Pb$_{2}$SeTe (C2/m), (010) facet, t$_{film}$ = 11.1 Å / DFT-LDA / ionization energy 4.79 eV
chalcopyrite zinc germanium nitride, (110) facet, t$_{film}$ = 6.4 Å / HSE06 hybrid DFT / ionization energy 6.51 eV
Na$_{5}$InO$_{4}$ (Pmmn), (010) facet, t$_{film}$ = 15.2 Å / r2SCAN meta-GGA / ionization energy 3.75 eV
MgPb2Se3 (P-3m1), (10-10) surface, 10.8 Å film / r2SCAN meta-GGA / ionization energy 4.61 eV
B$_{4}$CO$_{4}$ (I-4), (110) facet, t$_{film}$ = 16.1 Å / HISS / ionization energy 8.59 eV
Ge$_{2}$O$_{3}$ (R-3), free-standing 2D crystal, 1-layer-thick film / r2SCAN meta-GGA / ionization energy 6.27 eV
MgCu2Se2 (R-3m), (11-20) surface, 7.8 Å film / HSE06 hybrid DFT / ionization energy 5.59 eV
CeTi$_{2}$O$_{6}$ (P-31m), (11-20) facet, t$_{film}$ = 10.1 Å / r2SCAN meta-GGA / ionization energy 7.35 eV
LiVSe$_{2}$ (R3m), (11-20) facet, t$_{film}$ = 16.8 Å / DFT (PBEsol) / ionization energy 4.54 eV
Be$_{2}$HgZnSe$_{4}$ (Cm), (010) facet, t$_{film}$ = 3.9 Å / r2SCAN meta-GGA / ionization energy 6.33 eV
Cu$_{2}$CrS$_{4}$ (P-42m), free-standing 2D crystal, 1-layer-thick film / rVV10 / ionization energy 5.51 eV
BaCrO4 (Pnma), (100) surface, 4.5 Å film / r²SCAN+rVV10+SOC / ionization energy 7.00 eV
Pb$_{4}$GeTe$_{5}$ (R-3m), (11-20) facet, t$_{film}$ = 4.5 Å / DFT (PBEsol) / ionization energy 4.63 eV
W$_{2}$S$_{3}$Te (Cm), free-standing 2D crystal, 1-layer-thick film / HSE06+D3(BJ) (remark: doubtful) / ionization energy 6.23 eV
Pd2TeSe2S (P21), (100) surface, 6.1 Å film / HSE06 hybrid DFT (remark: doubtful: this k-mesh is coarse for a metal) / ionization energy 5.50 eV
CsClF$_{6}$ (R-3), (11-20) facet, t$_{film}$ = 15.8 Å / HSEsol / ionization energy 8.74 eV
Lu2O2Se (P-3m1), (11-20) surface, 7.4 Å film / HSE06 hybrid DFT / ionization energy 4.99 eV
AlB2N3 (P63/mcm), sheet, 2 layers / DFT-LDA / ionization energy 5.65 eV
Ba$_{2}$Cu$_{2}$O$_{3}$ (C2/m), (100) facet, t$_{film}$ = 19.4 Å / rVV10 / ionization energy 3.52 eV
Bi$_{2}$S$_{2}$Se (Immm), (010) facet, t$_{film}$ = 5.5 Å / N12-SX / ionization energy 5.63 eV
MgZnSSe (P6$_{3}$mc), (10-10) facet, t$_{film}$ = 10.4 Å / HLE16 / ionization energy 6.98 eV
Ga5P2Sb3 (Imm2), (100) surface, 8.3 Å film / DFT (PBEsol) / ionization energy 4.86 eV
thortveitite-type calcium pyroarsenate (C2/m), (110) facet, t$_{film}$ = 11.1 Å / r2SCAN meta-GGA (remark: doubtful: the cells may differ in a second way, such as a distortion that only some of them made, so their differences needn't come from the stated change) / ionization energy 6.86 eV
Na$_{2}$CrF$_{4}$ (P2$_{1}$/c), (010) facet, t$_{film}$ = 4.7 Å / HSE06 hybrid DFT / ionization energy 4.68 eV